Calculated properties

Calculations on antiperovskite Sr<sub>3</sub>SnO in Pm-3m (ε_[001] = -1.6%, uniaxial) with r2SCAN yield a volume of 27 Å³/atom.

With PET-MAD-S 1.6 (machine-learned potential), we obtain for LiScRhP in F-43m a shear modulus (Hill average) of 40.42 GPa, a Young's modulus (Hill average) of 109.7 GPa, an elastic constant C11 of 147.2 GPa, an elastic constant C12 of 118.1 GPa, an elastic constant C44 of 77.79 GPa and a Poisson's ratio (Hill average) of 0.357.

Calculations on Y<sub>2</sub>SnS<sub>4</sub> in C2/m with PBEsol yield a bulk modulus of 51 GPa.

Calculations on Au<sub>3</sub>CoNi<sub>2</sub>O<sub>6</sub> in C2/m with r2SCAN (remark: not the ground state) yield a volume of 11 Å³/atom.

With HSE06, we obtain for Ta<sub>2</sub>V<sub>3</sub> in Fmmm (under 8 GPa) a lowest optical phonon at the zone centre (negative if imaginary) of 55.44 cm⁻¹.

In the lab, unstrained Ga2S3 (Cc) shows a band gap of 3.2 eV. With HSE06, we obtain for hexagonal gallium(III) sulfide (-1% (11-20) biaxial strain) a calculated band gap of 3.0 eV.

Calculations on Na<sub>2</sub>ZnGeSe<sub>4</sub> in Pc with vdW-DF3-opt2 (remark: doubtful: it includes the strain energy of another functional's geometry) yield a formation energy of -0.7 eV/atom.

With HISS, we obtain for HfIr3 in Pm-3m (+2.25% shear strain between [001] and [110]) a density of states within about 0.2 eV of the Fermi level of 0.412 states/eV per atom, a mean Fermi velocity of 6.638 10⁵ m/s, an energy relative to the unstrained cell of 6.035 meV/atom and a shear stress of 5.639 GPa.

Calculations on Y<sub>3</sub>LiCu<sub>2</sub> in P4/mmm with r2SCAN yield a volume of 22 Å³/atom.

With BEEF-vdW, we obtain for 1T-manganese dioxide a lowest optical phonon at the zone centre (negative if imaginary) of 399.6 cm⁻¹.

With r2SCAN, we obtain for AgMg<sub>2</sub>GaO<sub>4</sub> in I-42m (shear strain of +3.38% between the [001] and [100] directions) (remark: without LO-TO splitting) a highest zone-center phonon frequency of 651 cm-1.

Calculations on Hg<sub>2</sub>Cu<sub>3</sub>S<sub>5</sub> in R3m with vdW-DF3-opt1 yield a volume of 20 Å³/atom.

With HSEsol, we obtain for Mg<sub>2</sub>SnSiP<sub>4</sub> in I-4 a calculated band gap of 2.3 eV.

Calculations on AgZrZnSn in Pmmm (at the lattice parameters of MgZrZnSn) with SOGGA yield a density of states within about 0.2 eV of the Fermi level of 0.352 states/eV per atom and a mean Fermi velocity of 6.297 10⁵ m/s.

With PET-OMat-S+D3(BJ) (machine-learned potential), we obtain for B<sub>2</sub>Al<sub>2</sub>PAs<sub>3</sub> in Cm a volume of 17 Å³/atom.

Calculations on GaB<sub>3</sub>As<sub>3</sub>Bi in P3m1 with HSE06 yield a volume of 17 Å³/atom.